crystal  space group  method  calculated band gap [eV]
TaNbPt₂  C2/m  HSE06  0.0